compound	case	theory	remark	electrostatic potential step ΔV at path length s = 2.45 Å (upper minus lower vacuum) [V]	electrostatic potential step ΔV at path length s = 2.84 Å (upper minus lower vacuum) [V]	electrostatic potential step ΔV at path length s = 3.25 Å (upper minus lower vacuum) [V]	electrostatic potential step ΔV at path length s = 3.64 Å (upper minus lower vacuum) [V]	electrostatic potential step ΔV at path length s = 4 Å (upper minus lower vacuum) [V]	electrostatic potential step ΔV at path length s = 4.36 Å (upper minus lower vacuum) [V]
α-In2Se3-type AlInSe3 QL, atomic order Se-Al-Se-In-Se (bottom first)	uniform polarization switching at frozen lattice from the bottom-fourfold, top-sixfold state, s is the path length over every atom, polar form with fourfold metal below	r²SCAN+rVV10	not checked against measurements	-0.17	0.57	1.04	1.30	1.44	1.52